Calculated properties

formula & case & theory & remark & binding energy relative to the free atom (positive = bound) [eV] \\
\hline
a single Ag adatom on Mo(110) & unreacted with the surface & RPBE & the same calculation in r2SCAN+rVV10 missed its lab check & 2.25 \\